DFT results

a-SiO2 (4.1 OH/nm²), reaction O-H* + RuO4 → O-RuO3(OH)* at a full inhibitor layer of butanoic acid (bound by nPrCOOH + OH* → C4H7O2* + H2O; 3.4 per nm²), supercell area 1.45 nm², p_gas = 10 Pa by transition-state theory on rev-vdW-DF2//r2SCAN+rVV10 (remark: not checked against measurements; an unconfirmed saddle; one patch of a glass that a learned potential made; the slab has a lower form; with estimated vibrations) => log10(k/s⁻¹) from the adsorbed state at 250 °C -6.8
beta-Si3N4 (0001) with 6.0 OH and 6.0 NH groups per nm², reaction O-H* + Ru(EtCp)(dmpd) → O-Ru(dmpd)* + EtCpH (Ru(EtCp)(dmpd) = (2,4-dimethylpentadienyl)(ethylcyclopentadienyl)ruthenium), supercell area 1.50 nm², p_gas = 10 Pa by transition-state theory on HSE06-D3(BJ)//r2SCAN+rVV10 (remark: r2SCAN+rVV10 missed its lab check on sticking probabilities; the slab has a lower form; with estimated vibrations) => log10(k/s⁻¹) from the adsorbed state at 250 °C -5.6
pristine Ru(0001), reaction [C3H8N]* + Hf(NMe2)4 → NMe2* + [C3H8N]Hf(NMe2)3* (Hf(NMe2)4 = tetrakis(dimethylamido)hafnium) at a full inhibitor layer of trimethylamine (bound by NMe3 → C3H8N* + ½ H2; 3.2 per nm²), supercell area 1.57 nm², p_gas = 10 Pa by transition-state theory on optB88-vdW//r2SCAN+rVV10 (remark: not checked against measurements; from a constrained structure, not a true saddle; the true top may be higher; with estimated vibrations) => log10(k/s⁻¹) from the adsorbed state at 250 °C -2.9
a-Al2O3 (7.2 OH/nm²), reaction SiMe2(tBu)(NMe2) → SiMe2(tBu)* + NMe2* (SiMe2(tBu)(NMe2) = (tert-butyl)(dimethylamino)dimethylsilane), supercell area 1.11 nm², p_gas = 10 Pa by transition-state theory on HSE06-D3(BJ)//r2SCAN+rVV10 (remark: r2SCAN+rVV10 missed its lab check on sticking probabilities; a lower path may exist; one patch of a glass that a learned potential made; other bonds change too; the slab has a lower form; with estimated vibrations) => log10(k/s⁻¹) from the adsorbed state at 250 °C -11.5
a-HfO2 (6.7 OH/nm²), reaction Ru(tmm)(CO)3 → Ru(tmm)(CO)2* + CO (Ru(tmm)(CO)3 = tricarbonyl(trimethylenemethane)ruthenium) at a full inhibitor layer of acetic acid (bound by AcOH + OH* → C2H3O2* + H2O; 6.7 per nm²), less one molecule per cell,, supercell area 1.19 nm², p_gas = 10 Pa by transition-state theory on ωB97M-V//r2SCAN+rVV10 (remark: not checked against measurements; a surface atom is drawn up, over an unknown barrier; from a constrained structure, not a true saddle; one patch of a glass that a learned potential made; with estimated vibrations) => log10(k/s⁻¹) from the adsorbed state at 250 °C -34.8